{"compound": "Bi2Se3/HfNBr vdW heterojunction", "method": "r²SCAN+rVV10", "interface dipole [eV]": 0.088}
{"compound": "Ti4VIr3", "space_group": "Pmmm", "method": "r²SCAN+SOC", "magnetic anisotropy constant [MJ/m³]": 0.082, "magnetic anisotropy energy [meV per magnetic atom]": 0.060}
{"compound": "SrLaMnRuO6", "space_group": "Pc", "method": "r²SCAN", "Curie temperature [K]": 236, "mean field temperature [K]": 381, "magnon bandwidth [meV]": 89, "spin wave stiffness [meV Å²]": 357, "exchange stiffness [pJ/m]": 2.3}
{"compound": "C2HN3", "space_group": "Cmc21", "system": "at 300 K", "method": "r²SCAN", "lattice thermal conductivity in 100 nm grains [W/(m K)]": 56, "heat capacity weighted anharmonic linewidth percent of frequency": 0.34}
{"compound": "rhenium diboride-structured ReB2(10−10)/NiAl(110) interface", "method": "r²SCAN+rVV10", "remark": "the work of adhesion missed its lab check", "contact angle [degrees]": 0}
{"compound": "Cs4U3S10", "space_group": "Cmcm", "method": "r²SCAN+rVV10", "calculated least direct gap [eV]": 0.74}
{"compound": "C12H6KN4O2S", "space_group": "P21/m", "method": "r²SCAN+rVV10", "formation energy [eV/atom]": -0.16}
{"compound": "BaGeIrO6", "space_group": "P312", "method": "r²SCAN", "rms displacement at 298 K (O, c) [Å]": 0.095, "rms displacement at 298 K (O, perpendicular to c) [Å]": 0.088}
{"compound": "BaPd(PO4)2", "space_group": "C2/m", "system": "at 300 K", "method": "r²SCAN", "median free path (heat carriers) [nm]": 4.8, "median lifetime (heat carriers) [ps]": 2.1}
{"compound": "B19 TiAu martensite", "method": "r²SCAN", "quadrupole coupling size (Au) [MHz]": 196, "highest NQR line (Au) [MHz]": 98.5}
{"compound": "CuF3", "space_group": "Im-3", "system": "at 600 K", "method": "r²SCAN", "lattice thermal conductivity [W/(m K)]": 4.1, "isotopically pure lattice thermal conductivity [W/(m K)]": 4.1, "lattice thermal conductivity in 100 nm grains [W/(m K)]": 3.6, "lattice thermal diffusivity [mm²/s]": 1.2, "heat capacity weighted anharmonic linewidth percent of frequency": 3.9}
{"compound": "orthorhombic Bi2SiO5(100) deposited on cubic AlAs(110)", "method": "r²SCAN+rVV10", "work of separation [J/m²]": 1.80}
{"compound": "Ba2Ir2As2N", "space_group": "P-1", "method": "r²SCAN", "field gradient Vzz (Ir) [×10²¹ V/m²]": -4.54, "field gradient's asymmetry (Ir)": 0.41}
{"compound": "zinc-blende GeSi", "system": "Y_Ge center", "method": "HSE06", "transition level above valence band (+1/0) [eV]": 0.17, "transition level below conduction band (+1/0) [eV]": 0.93, "transition level above valence band (0/-1) [eV]": 0.23, "transition level below conduction band (0/-1) [eV]": 0.87}
{"compound": "θ-Al2O3", "system": "V_O-Hf_Al pair", "method": "r²SCAN", "remark": "Hf_Al–v_O(+3) is lower with its parts further apart", "transition level above valence band (+3/+1) [eV]": 1.78}
{"compound": "Rh6PdPt", "space_group": "P4/mmm", "method": "r²SCAN", "field gradient Vzz (Pt) [×10²¹ V/m²]": 0.95, "field gradient's asymmetry (Pt)": 0.00}
{"compound": "PdPt2Sn4", "space_group": "C2/m", "method": "r²SCAN", "field gradient Vzz (Pt) [×10²¹ V/m²]": -16.5, "field gradient's asymmetry (Pt)": 0.28}
{"compound": "FeScO3", "space_group": "Pnma", "method": "r²SCAN+SOC", "magnetic anisotropy constant [MJ/m³]": 0.032, "magnetic anisotropy energy [meV per magnetic atom]": 0.010}
{"compound": "Cs2AgAuCl6", "space_group": "I4/mmm", "method": "r²SCAN+rVV10 shifted to the HSE06 gap", "refractive index at 589 nm": 1.63}
{"compound": "rhombohedral BaTiO3", "space_group": "R3m", "system": "Ti_i center, in the growth that favours it most", "method": "r²SCAN with HSE06 band edges", "remark": "further charges may be stable", "formation energy with Fermi level at valence band top (charge +2) [eV]": -2.31}
{"compound": "beta-Ga2O3", "space_group": "C2/m", "system": "Nb_Ga center, site 4i at 0.34 0 0.19, in the growth that favours it most", "method": "r²SCAN with HSE06 band edges", "remark": "further charges may be stable", "formation energy with Fermi level in mid gap [eV]": -1.30}
{"compound": "MgMn3Rh3P4", "space_group": "P-6m2", "method": "r²SCAN+SOC", "magnetic anisotropy constant [MJ/m³]": -0.31, "magnetic anisotropy energy [meV per magnetic atom]": -0.097}
{"compound": "VFeIrPt", "space_group": "Pmmm", "method": "r²SCAN+SOC", "orbital moments (spins along b, V) [μB]": -0.005, "orbital moments (spins along b, Fe) [μB]": 0.079, "orbital moments (spins along b, Ir) [μB]": 0.068, "orbital moments (spins along b, Pt) [μB]": 0.037, "orbital moments (spins along a, V) [μB]": 0.006, "orbital moments (spins along a, Fe) [μB]": 0.065}
{"compound": "Na2CaHgF6", "space_group": "R3", "method": "r²SCAN", "field gradient Vzz (Hg) [×10²¹ V/m²]": 6.22, "field gradient's asymmetry (Hg)": 0.00}